cubic perovskite rubidium lead trichloride [Pm3̄m] by r²SCAN shifted to the HSE06 gap with spin–orbit coupling → α at 589 nm (direct transitions only) 2.7 per μm, ideal solar cell efficiency η (thickness L = 0.5 μm, direct absorption) 28.1 %
Ag3Sn2Si3P6 [I-43m] by r²SCAN shifted to the HSE06 gap → α at 589 nm (direct transitions only) 10 per μm, ideal solar cell efficiency η (thickness L = 0.5 μm, direct absorption) 14.8 %
K2Sn2O3 [I213] by r²SCAN shifted to the HSE06 gap → α at 589 nm (direct transitions only) 2.8 per μm, ideal solar cell efficiency η (thickness L = 0.5 μm, direct absorption) 23.1 %
TiCrFeGa [F-43m] by r²SCAN shifted to the HSE06 gap → α at 589 nm (direct transitions only) 5.0 per μm, ideal solar cell efficiency η (thickness L = 0.5 μm, direct absorption) 8.8 %